| Formula | System | Functional | Remark | Initial-state Ga 1s core-level binding energy shift relative to the Ga average in the defect-free film [eV] | Initial-state Ga 1s core-level shift (CLS) from the same atom's binding energy in the pristine structure [eV] |
|---|---|---|---|---|---|
| InGaZnO4 in the amorphous phase | Ga atom (bonded to 4 O; 2.93 Å from the defect) at interstitial H (charge +1; as a hydroxyl; nearest metals Ga at 2.4 Å, Zn at 2.5 Å, Zn at 2.7 Å, Zn at 2.8 Å and Ga at 2.9 Å) | DFT-r2SCAN | not checked against measurements; a learned potential made the glass; includes a lasting rearrangement of the glass; without the cell's charged background, about 0.2 eV higher per unit of positive charge; with the core hole its sign may differ | -0.33 | -0.07 |